DFT results

Formula, Space group, System, Method, Remark, Result
1T-SnSe2, P-3m1, "freestanding sheet, thickness 1 layer", PBE+D3, -, cleavage energy 0.3 J/m²
chalcopyrite ZnSiAs2, I-42d, "neutral Zn-on-Si antisite, biaxially strained by -1% in the (001) plane (ordered-cell indices), supercell of 32 atoms, chemical potentials of the pure elements", PET-OMat-S+D3(BJ) (machine-learned potential), -, defect formation energy 0.9 eV
(001)-oriented InTe surface, Fm-3m, 12.6 Å slab, DFT-PBE, -, mean distance to the nearest neighbour 3.079 Å; distance between the film's outermost nuclei 10.05 Å; shortest distance between two atoms 3.043 Å
spherocobaltite (CoCO3), -, -, DFT-PBE, -, largest spin moment on one atom 2.576 μB
GaAl5P3As3, P1, "As-site Sb (site 2 of 3), sublattice concentration 1/6", HSE06@PBE, -, calculated widest gap near the Fermi level 1.770 eV; calculated gap between filled and empty levels 1.770 eV
(001)-oriented TiN surface, -, 8.4 Å slab, DFT (LDA), -, density of states within about 0.2 eV of the Fermi level 0.517 states/eV per atom
HfWTi2O8, Cmm2, "Ti-site In (site 2 of 2), sublattice concentration 1/4", DFT-r2SCAN, doubtful: it includes the strain energy of another functional's geometry, substitution energy 3.8 eV
Si2CGe, Cm, -, DFT-r2SCAN, -, density of states within about 0.4 eV of the Fermi level 0.110 states/eV per atom
(010)-oriented W3Re surface, Immm, 6.6 Å slab, DFT (LDA), doubtful: it includes the strain energy of another functional's geometry, surface energy 3.6 J/m²
(11-20)-oriented Mg4InSb surface, R-3m, 4.8 Å slab, DFT-PBEsol, -, surface energy 0.6 J/m²
Co3NiFe8, Pm-3m, "neutral Ni-on-Co antisite, 24-atom supercell", DFT-PBEsol, -, mean outward shift of the defect site's first shell of neighbours 0.014 Å; largest shift of a host atom 0.014 Å
ReNCl4, I4, "neutral O in an interstitial position, supercell size: 24 atoms, reference: pure elements", SevenNet-0 (machine-learned potential), doubtful: it includes the strain energy of another functional's geometry, defect formation energy 0.6 eV